Calculated properties

SiH3Cl* → SiH3* + Cl* on the Si-terminated CoSi2(111) surface with 3.6 CO/nm² preadsorbed, supercell area of 1.12 nm² by optB88-vdW//rev-vdW-DF2 (remark: the same calculation in rev-vdW-DF2 missed its lab check on clean surfaces' barriers) -> activation energy from the adsorbed reactant 0.88 eV, activation barrier for the back reaction starting from separately adsorbed products 1.20 eV, E_a,app (from the gas-phase reactant) 0.39 eV, transition-state destabilization relative to the clean surface, both energies referenced to the gas (positive = less stable) -0.08 eV
OH-terminated Si(111) (one OH per surface Si atom), In atom (in C2H6In; bonded to 2 C, and to O of the surface) of reacted InMe3 (split into C2H7InO (with OH from the slab, with no bond to the surface) and CH3 (on Si)), adsorbate coverage of 0.87 per nm² by r²SCAN on r²SCAN+rVV10 geometries (remark: an idealized termination; other products may be lower) -> atoms-in-molecules (AIM) charge on In in the ground state 1.33 e
polar o-HfO2 with 6.25% of the cations replaced by Ba and 3.12% of the O sites left vacant as compensation, (111) film, 0% biaxial strain, Hf30Ba2O62 SQS cell, homogeneous polarization switching via Pbcm with O crossing the cation planes by LDA (remark: not checked against measurements) -> ferroelectric switching barrier 136.5 meV per formula unit, end-point energy difference of the switching path (final minus initial) at fixed dopant arrangement 0.0 meV per formula unit, half the switched polarization along c 61.0 μC/cm2
amorphous indium-zinc oxide (1:1 In:Zn), O atom (neighbours Zn at 2.04 Å (which has 4 O), Zn at 2.05 Å (4 O), Zn at 2.07 Å (4 O), In at 2.07 Å (4 O); 2.31 Å from the defect) at an O vacancy (charge +2; the missing O was bonded to 2 In and 2 Zn; nearest metals In at 2.1 Å, In at 2.2 Å, Zn at 2.4 Å, Zn at 2.7 Å and Zn at 3.3 Å) by r²SCAN (remark: not checked against measurements; a learned potential made the glass; without the cell's charged background, about 0.2 eV higher per unit of positive charge; with the core hole its sign may differ) -> initial-state ΔBE(O 1s) vs. the O mean in the defect-free film 0.53 eV, initial-state O 1s core-level shift (CLS) from the same atom's binding energy in the pristine structure 0.61 eV
amorphous Al2O3 film on amorphous InGaZnO4, In atom (bonded to 4 O at 2.12 to 2.16 Å and 1 S at 2.55 Å; bonded to the added S; 0.7 Å into the amorphous Al2O3 from the interface) at an O vacancy with added S (charge 0; 1.6 Å into the amorphous InGaZnO4 from the interface) in a stack by r²SCAN ΔSCF on HSE06 geometries (remark: atoms' shifts narrowly missed their lab check; one small model of the interface) -> In 3d chemical shift relative to the same atom in the absence of the defect 0.00 eV
reaction Rh(CH2CHCH2)(CO)2* → Rh(CO)2* + CH2CHCH2* on Si-terminated MnP-type RhSi(011) (axes b < a < c) precovered with 7.6 CH3 per nm², supercell area of 1.58 nm² by optB88-vdW//rev-vdW-DF2 (remark: the same calculation in rev-vdW-DF2 missed its lab check on clean surfaces' barriers; the saddle has no imaginary mode on a rigid slab; the layer rearranges into a higher form than its reference, and a lower one may exist; the search may have missed a lower arrangement of the layer) -> E_a,app (from the gas-phase reactant) -0.29 eV, transition-state destabilization relative to the clean surface, both energies referenced to the gas (positive = less stable) 2.39 eV
(101)-oriented alpha-cristobalite SiO2 with 4.9 Q3 Si-OH surface sites per nm², band of the O-H stretch of OH bonded to Hf and Si (one mode per cell) at the reacting site before the step Hf-O-H* + Hf(NMe2)4 → Hf-O-Hf(NMe2)3* + HNMe2 (earlier: HfCl4 binds at O-H and loses Cl as HCl, then H2O replaces the grafted group's Cl with OH, releasing HCl (three times)), 1.6 nm² surface cell by PBEsol (remark: such values missed their lab check in r2SCAN+rVV10) -> harmonic frequency ω 3541 cm^-1
F outdiffusion at Mo(321) (stepped surface), subsurface (up to 2.15 Å deep) → surface, most stable site of each, for the weakest-bound F at 10.8 atoms/nm² (6/cell), others still adsorbed by RPBE + harmonic transition-state theory on rescaled rev-vdW-DF2 geometries and vibrations (remark: not checked against measurements; a lower route may have been missed) -> decadic logarithm of the 200 °C rate coefficient in s⁻¹ 9.8, decadic logarithm of the 300 °C rate coefficient in s⁻¹ 10.3, decadic logarithm of the 400 °C rate coefficient in s⁻¹ 10.7
Pca2_1 HfO2 (101) slab in vacuum (10 cation layers), polar axis ∥ c, adsorbate-free by r²SCAN+rVV10 (remark: not checked against measurements; it may have no barrier to the lower form; only metastable; the k-mesh can miss a band edge) -> E_vac − E_CBM at the positive polar face 1.89 eV
hexagonal lanthanum(III) oxide (P-3m1), pair made of a Ge atom occupying a La lattice site and a Ge atom occupying a La lattice site, charge -1, spin 1/2, about C1 symmetry, nucleus: La with 7 O at 2.33 to 2.88 Å, 3.81 Å from the atom with the most spin by DD-PBE0 on HSE06 geometries (remark: this charge is never the stable one) -> ∫(ρ↑ − ρ↓) dV over the atom's Voronoi cell 0.008 electrons
sapphire (aluminium oxide), pair made of a Zn atom occupying an Al lattice site and a Zr atom occupying an Al lattice site, charge -1, spin 1/2, about C1 symmetry, nucleus: Al with 6 O at 1.85 to 2.01 Å, 3.52 Å from the atom with the most spin by DD-PBE0 on HSE06 geometries -> ²⁷Al quadrupolar coupling constant -5.81 MHz, ∫(ρ↑ − ρ↓) dV over the atom's Voronoi cell 0.004 electrons
amorphous In-Ga-Zn-O (In:Ga:Zn = 4:1:1), In atom (with a share of the trapped electrons; neighbours O at 2.14, 2.26, 2.31 and 2.35 Å; nearest metal In at 3.37 Å; 4.13 Å from the defect) at interstitial H (charge -1; as a hydroxyl; nearest metals Zn at 2.3 Å, In at 2.6 Å, In at 2.6 Å, Zn at 2.9 Å and In at 3.0 Å) by r²SCAN (remark: such values missed their lab check, which had only other elements; a learned potential made the glass; it may ionize in a larger cell; metals trap two of the electrons, and in HSE06 such forms are almost never as stable as charge +1) -> ¹¹⁵In NMR quadrupolar coupling parameter C_Q -168 MHz, quadrupolar asymmetry parameter η_Q 0.41
Al(CH3CH(CH2)CH3)3 adsorbed on Al/Sc-terminated Al3Sc(111) precovered with 2.0 acac per nm², 2.03 nm² cell, acac: acetylacetonate by r²SCAN+rVV10//rev-vdW-DF2 (remark: the same calculation in rev-vdW-DF2 missed its lab check on clean surfaces) -> surface binding energy of the adsorbate, E_b (negative if bound) -0.93 eV
pristine (-111) facet of m-ZrO2, surface Zr atom (bonded to 5 O, and to I of the adsorbate; 0.8 Å below the adsorbate-free surface's top heavy atom) beside reacted TiI4 (split into I3Ti (on O and Zr) and I (on Zr)), adsorbate coverage of 0.75 per nm² by HSE06 ΔSCF on r²SCAN+rVV10 geometries (remark: its lab check passed, but had no case like this; other products may be lower; less sure for a transition metal in a compound) -> Zr 3d5/2 CLS relative to the substrate component -0.14 eV
Hf(NMe2)4 adsorbed on fluorinated wurtzite ZnO(0001), with 5.6 bridging F per nm², non-dissociative adsorption, θ = 0.92 nm⁻² by r²SCAN+rVV10 (remark: the gap nearly closes, so it's sensitive to the cell and method; the slab has an unscreened polarization field; a bond of the surface opens) -> adsorbate net charge from Bader analysis 0.32 e, change in vacuum level on adsorption -0.53 eV
amorphous gallium-zinc oxide (1:5 Ga:Zn), O atom (bonded to 4 Zn; to 5 Zn without the defect; 3.25 Å from the defect) at an O vacancy with one H 2.4 Å away (charge -1; as H on metal; the missing O was bonded to 4 Zn; the metals nearest to the vacant site are Zn at 1.6 Å, Zn at 1.6 Å, Zn at 1.8 Å, Zn at 2.3 Å and Zn at 3.2 Å) by r²SCAN (remark: such values missed their lab check; a learned potential made the glass; the structure isn't a minimum in HSE06; it may ionize in a larger cell; metals trap two of the electrons, and in HSE06 such forms are almost never as stable as charge +1; the sign means little, as η is near 1) -> oxygen-17 quadrupolar coupling C_Q 2.28 MHz, quadrupolar asymmetry parameter η_Q 0.98
a shorted capacitor of wurtzite ZnO (0001) between C-ended TiC(111) electrodes, 8 cation planes thick, rock-salt TiC strained to fit the film, abrupt single-domain model by RPBE on r²SCAN+rVV10 geometries (remark: the same calculation in HSE06 missed its lab check; the electrode is strained by up to 5.7%; an electrode reconstructed; sensitive to the k-mesh; a band edge is near the Fermi level in r2SCAN+rVV10, so carriers may spill into the film) -> n-type SBH (polarization away from the interface) -1.24 eV, electron injection barrier at the electrode to which the polarization points -0.42 eV, φ_Bp at the interface where P points from the electrode into the film 2.15 eV, p-type Schottky barrier with polarisation pointing towards the interface 1.34 eV
V_O near the interface of orthorhombic HfO2 with its (100) face on amorphous SiO2, 1.8 Å into the orthorhombic HfO2 from interface 1, total charge 0, reaction: the O vacancy + H2 → 2 H on its cations by HISS + transition-state theory with a kT/h prefactor (remark: one path at one site in one model; an end point may not be fully relaxed; more than one step, with one saddle converged; not checked against measurements) -> log10 of the forward rate constant (s⁻¹) from the ZPE-corrected barrier at 125 °C 5.9, log10 of the forward rate constant (s⁻¹) from the ZPE-corrected barrier at 400 °C 9.0
cubic magnesia (Fm-3m), pair made of a B atom occupying a Mg lattice site and an O vacancy, charge 0, spin 1/2, about Cs symmetry, nucleus: O with 6 Mg at 2.09 to 2.18 Å, 4.55 Å from the atom with the most spin, mean of 2 alike by HSE06 -> p contribution to the site's PAW-sphere spin magnetisation 0.006 electrons
a free-standing (001) film of 6 cation layers cut from monoclinic (P21/c) Hf0.5Zr0.5O2, Hf and Zr in alternate planes, 2×1 cell, bare, doped with 2 Nd for Hf and 1 O vacancy per 53 Å² cell, dopants in the middle layers by r²SCAN+rVV10 (remark: not checked against measurements) -> average effective coordination number (ECN) of neodymium atoms 7.0, average Nd bond length 2.410 Å, average net Bader charge per Nd atom 2.17 e, minimum Nd–Nd separation 4.79 Å, minimum Nd–oxygen vacancy separation 2.23 Å, mean bond-vector change far from the dopant atoms 0.11 Å
hexagonal rhenium (P6_3/mmc), F at a vacancy trap site, F coordinated by 3 Re by r²SCAN (remark: not checked against measurements) -> interstitial F–vacancy binding energy without zero-point correction (positive = attractive) 3.49 eV, interstitial F–vacancy binding energy including zero-point energy (positive = attractive) 3.53 eV
HfF4(100), ligand transfer F* + Al(CH3)3 → CH3* + AlF(CH3)2, which hands CH3 to a top Hf atom (originally bonded to 6 F; already with 1 CH3 in place of as many F), 1.52 nm² cell by RPBE//r²SCAN+rVV10 (remark: not checked against measurements; the product has a lower form) -> reaction energy from the most strongly bound state found to the separated products 0.67 eV
amorphous indium-gallium oxide (1:2 In:Ga), O atom (bonded to 3 Ga; to 4 Ga without the defect; 2.73 Å from the defect) at an O vacancy holding two H (charge +2; as one H on metal and a hydroxyl; the missing O was bonded to 2 In and 1 Ga; nearest metals Ga at 1.9 Å, In at 2.3 Å, In at 2.4 Å, In at 3.4 Å and Ga at 3.5 Å) by r²SCAN (remark: such values missed their lab check; a learned potential made the glass; includes a lasting rearrangement of the glass) -> oxygen-17 quadrupolar coupling C_Q 3.07 MHz, quadrupolar asymmetry parameter η_Q 0.31
gaseous SbMe2(NHtBu), name: (tert-butylamido)dimethylantimony by ωB97M-V//ωB97X-D3(BJ) (remark: not checked against measurements) -> vertical ionization potential 8.19 eV, ionization energy (adiabatic) 7.42 eV
Ga–O bond cleavage in GaCl2(H2O)-OGa(OH)2(H2O) (a cluster model of Ga2O3) by HF in aqueous solution, 3 additional explicit water molecules, 1 M etchant, pathway in which the metal first binds the incoming group by LC-ωPBE-D3(BJ)/SMD//B3LYP-D4 (remark: this method missed its lab check; the metal has fewer neighbors than in many solids, so may react far more easily than its film; the metal may hold too few waters; ωB97M-V's barriers on metals are below measured ones; forms with a further bridge, which can be much lower, were left out) -> activation free energy at 25 °C (largest rise from the reactants or any earlier minimum) 32.3 kJ/mol, base-10 logarithm of the per-bond Eyring rate in s⁻¹ at 25 °C and an etchant concentration of 1 mol L⁻¹ 7.1
surface-bound CH3C(CH2)CH3 on aluminum-terminated Ni2Al3(10-11) by detailed balance with unit sticking on optB88-vdW//rev-vdW-DF2 (remark: the same calculation in rev-vdW-DF2 missed its lab check on binding energies) -> log10 of the desorption rate constant in s⁻¹ at 200 °C 1.3, log10 of the desorption rate constant in s⁻¹ at 300 °C 4.1, log10 of the desorption rate constant in s⁻¹ at 400 °C 6.0
adlayer of dmbd on Al/Ru-terminated RuAl(110), 1.77 nm² cell, dmbd: 2,3-dimethylbutadiene by r²SCAN+rVV10//rev-vdW-DF2 (remark: not checked against measurements; lies above a mixture of thinner and denser layers in rev-vdW-DF2; the slab's lower magnetic state isn't used) -> mean adsorption energy per adsorbate at 2.8 per nm² (negative values mean binding) -1.76 eV
Ru-for-Ti substitutional defect at the coincidence heterointerface between C54 TiSi2(001) and Si-terminated 3C-SiC(111), solute coverage of one atom per 0.59 nm², surface unit cells matched 3:7, relative rotation 10.7°, 1.6% and 1% strain on SiC, a < b < c setting by RPBE (remark: the same calculation in r2SCAN missed its lab check; an idealized interface, with no sites tried inside the SiC) -> Rice-Wang embrittlement energy per solute atom, signed negative for embrittlers and positive for cohesion enhancers, solute ending up on the TiSi2 fracture surface 0.32 eV
the aqueous oxidation of the Ge-Sn bond of Ge(OH)3-SnH3 (a cluster model of GeSn) by peracetic acid, 3 further explicit waters, etchant at 1 mol/L, multistep oxidation by LC-ωPBE-D3(BJ)/SMD//B3LYP-D4 (remark: this method missed its lab check) -> activation free energy at 25 °C (largest rise from the reactants or any earlier minimum) 118.2 kJ/mol, base-10 logarithm of the per-bond Eyring rate in s⁻¹ at 25 °C and an etchant concentration of 1 mol L⁻¹ -7.9
amorphous indium-gallium oxide (3:1 In:Ga), O atom (neighbours Ga at 1.91 Å (which has 4 O), In at 2.25 Å (5 O), In at 2.26 Å (5 O), In at 2.53 Å (6 O); 3.18 Å from the defect) at an O vacancy (charge +2; the missing O was bonded to 2 In and 2 Ga; nearest metals Ga at 2.3 Å, In at 2.3 Å, Ga at 2.4 Å, In at 2.6 Å and Ga at 3.4 Å), 1 eV broadening, energies calibrated against the measured ZnO peak by r²SCAN with half a core hole (remark: not checked against measurements; a learned potential made the glass; includes a lasting rearrangement of the glass) -> O K-edge XAS peak cross-section (1st of 2 peaks) 1.37 Mb, O K-edge XAS peak cross-section (peak 2 of 2) 0.92 Mb
oxidation of the Ge–Si bond in GeH(OH)2-SiH3 (a cluster model of SiGe) by aqueous H2O2 in the presence of HCl, 3 more explicit waters, c(etchant) = 1 mol/L, etchant preassembled, oxidation in multiple steps by r²SCAN-D4/SMD//B3LYP-D4 (remark: this method missed its lab check; no saddle was found, so a constrained structure stands in for it) -> G_rel(TS2) at 25 °C (Ge–Si bond rupture, isolated reactants = 0) 63.6 kJ/mol
reaction Hf(N(CH3)2)3(NH2)* → Hf(HN(CH3)2)(N(CH3)2)2(NH)* on Hf/N-terminated HfN(100) by RPBE//rev-vdW-DF2 -> activation energy from the adsorbed reactant 1.46 eV